First-principles data

Calculations on substitutional Cr on the Mg site in magnesia in Fm-3m, No. 225 (neutral, 4 unpaired electrons) with PBEsol (remark: sensitive to a small gap between the defect's levels) yield a smallest eigenvalue of the on-site force-constant matrix of Cr of 11.7 eV/Å², an intermediate principal value of the onsite force-constant tensor Φii of the chromium atom of 13.4 eV/Å² and a Cr self-force constant along the stiffest principal axis of 14.2 eV/Å².